compound & case & theory & remark & nuclear quadrupole coupling constant C_Q of ¹⁷O [MHz] \\
\hline
a-InGaZnO$_4$ & O atom (bonded to 1 In, 1 Ga and 2 Zn; 3.43 Å from the defect) at an O vacancy holding two H (charge +2; as one H on metal and a hydroxyl; the missing O was bonded to 3 In and 1 Ga; nearest metals In at 2.1 Å, In at 2.2 Å, Ga at 2.3 Å, In at 2.4 Å and Ga at 3.4 Å) & HSE06 on r2SCAN geometries & such values missed their lab check; a learned potential made the glass & -2.75 \\